First-principles data

Crystal, Symmetry, Theory, Remark, Result
DyTcFe, Imma, r2SCAN+DMFT at 600 K with a fixed double counting, 4f levels left out, "daylight transmittance of a metal's 10 nm film by DMFT 19 %; paramagnet's gap in DMFT's optics 0.0 eV; weight of the conductivity under 0.5 eV by DMFT, as a share of the bands' 97 %; absorption coefficient at 5000 nm by DMFT 33.8 per μm; reflectance at 5000 nm by DMFT 87 %; solar absorptance of a flat surface by DMFT 33.5 %"
Y6Cu11O24, P-1, Boltzmann equation in r2SCAN+U, -, "share of the lattice thermal conductivity that is tunnelling between modes at 300 K by the Boltzmann equation in r2SCAN+U 4.31 %; mean width of the phonons, as a share of their frequency, at 300 K by the Boltzmann equation in r2SCAN+U 0.94 %"